r²SCAN+U run on Sr2CuRh3O8 (Cm, monoclinic) finished: magnetic moment per atom = 0.0 Bohr magnetons per atom
r²SCAN run on ordered YHf0.5Zr0.5P2 (P2/m, monoclinic) finished: average interband ε₂ between 800 and 2500 nm = 6.7
r²SCAN run on SrCu2GaSi (Imm2, orthorhombic) finished: Bader volume averaged over Sr sites = 17.6 Å^3, Bader volume averaged over Cu sites = 17.0 Å^3, Bader volume averaged over Ga sites = 17.8 Å^3, Bader volume averaged over Si sites = 20.9 Å^3
r²SCAN+rVV10 run on Ca4AuBiO (I4mm, tetragonal) finished: formation energy = -1.5 eV per atom
r²SCAN run on LaGdS3 (Pnma, orthorhombic) finished: mean atomic volume = 24 Å^3/atom
r²SCAN run on Ti4FeCo (Cmmm, orthorhombic) finished: C11 = 214 GPa, C12 = 85.8 GPa, C13 = 106 GPa, C22 = 221 GPa, C23 = 85.7 GPa, C33 = 214 GPa
r²SCAN+rVV10 run on gamma-NaAsSe2 (Pc, monoclinic) finished: formation energy = -0.6 eV per atom
r²SCAN run on Ba2PdAg2 (C2/m, monoclinic) finished: DOS at EF = 0.50 per eV per atom